crystal & space group & method & result \\
\hline
Ba2CePtO6 & Fm-3m, no. 225 & DFT-r2SCAN & high-frequency relative permittivity 6.29; ε_ionic 14.6; refractive index n 2.51; linear birefringence 0.000; below-gap reflectance 0.185; electronic polarizability αe 22.9 Å³ per formula unit \\
Rb3AuGe4 & Pmmn, no. 59 & DFT-HSE06 & high-frequency relative permittivity 7.70; refractive index n 2.77; linear birefringence 1.216; below-gap reflectance 0.221; electronic polarizability αe 43.9 Å³ per formula unit \\
TiP2O6F2 & P-3m1, no. 164 & DFT-HSE06 & high-frequency relative permittivity 2.96; refractive index n 1.72; linear birefringence 0.198; below-gap reflectance 0.070; electronic polarizability αe 13.0 Å³ per formula unit \\
InTe & R-3m, no. 166 & DFT-HSE06 & high-frequency relative permittivity 8.18; refractive index n 2.86; linear birefringence 0.133; below-gap reflectance 0.232; electronic polarizability αe 12.1 Å³ per formula unit \\